Within r2SCAN meta-GGA, Y2Co4Ge3P in P4mm is found to have a formation energy of -0.7 eV atom⁻¹.

MoCrRhIr in Pmmm, #47 was studied in r2SCAN meta-GGA, where its total DOS at the Fermi energy calculated with SOC equals 0.74 per eV per atom.

Within r2SCAN meta-GGA, Ag2NbO2(PO4) in C2/m is found to have an effective mass of holes in the [101] direction of 10 m0, a hole effective mass at 25° from the normal to the ab plane of 12 m0 and a hole effective mass along the b axis of 12 m0.

CrSi₂ in Fddd, #70 was studied in r2SCAN meta-GGA, where its C11 equals 498 GPa, its C12 equals 58.0 GPa, its C13 equals 134 GPa, its C22 equals 368 GPa, its C23 equals 171 GPa and its C33 equals 364 GPa.